Computed values

clean TiN (100) facet, reaction [C2H5S]* + Ru(EtCp)2 → EtCp* + [C2H5S]Ru(EtCp) (Ru(EtCp)2 = bis(ethylcyclopentadienyl)ruthenium) at a full inhibitor layer of diethyl disulfide (bound by Et2S2 → 2 C2H5S*; 2.8 per nm²), cell footprint 1.78 nm² by rev-vdW-DF2//r2SCAN+rVV10 (remark: not checked against measurements; from a constrained structure, not a true saddle; its electronic state is in doubt) -> activation barrier (from the adsorbed state) 5.37 eV
hydroxylated monoclinic HfO2(-111) surface with 2.3 terminal and 2.3 bridging OH groups per nm², reaction MoO2Cl2 → MoO2Cl* + Cl* at a full inhibitor layer of (dimethylamino)trimethylsilane (bound by SiMe3(NMe2) + H* → SiC3H9* + C2H7N; 3.1 per nm²), surface cell area 1.31 nm², p = 10 Pa by transition-state theory on HSE06-D3(BJ)//r2SCAN+rVV10 (remark: not checked against measurements; from a constrained structure, not a true saddle; the top may be a constrained point on the way into the layer; the top of the way in, as none of the reaction's own was located; with estimated vibrations) -> Arrhenius activation energy of the reaction from the adsorbed state (400 °C) 0.70 eV, log10 of the rate constant of the reaction from the adsorbed state in s⁻¹ (400 °C) 5.9, log10 of the forward rate per site in s⁻¹, ignoring the reverse reaction (400 °C) -3.6